DFT results

1. periclase (MgO), Na substitutional on Mg, charge -1, no free-carrier scattering, 1e20 defects/cm³: PBEsol (partly with r²SCAN force constants) + T-matrix and Boltzmann transport (remark: the same calculation in r2SCAN missed its lab check on dopants that give free carriers; the defect's scattering is probably a little low) κ_ph at T = 200 K 79.7 W/m-K, κ_ph at T = 400 K 36.7 W/m-K, κ_ph at T = 600 K 23.1 W/m-K